DFT results

Q: What does r2SCAN + T-matrix and Boltzmann transport give for vanadium at the C position in 4H-SiC (4H, C k site, +3 charge state, off-center V, resembling a vacancy–interstitial pair, free-carrier scattering neglected, defect concentration 1×10²⁰ cm⁻³) (remark: this method missed its lab check on dopants that give free carriers; the defect's scattering is probably a little low)?
A: The mean phonon-defect scattering rate (2 THz) is 0.73 ns⁻¹, the mean phonon-defect scattering rate (3 THz) is 5.9 ns⁻¹, the mean phonon-defect scattering rate (4 THz) is 76 ns⁻¹, the mean phonon-defect scattering rate (6 THz) is 150 ns⁻¹, the mean phonon-defect scattering rate (8 THz) is 250 ns⁻¹ and the mean phonon-defect scattering rate (12 THz) is 220 ns⁻¹.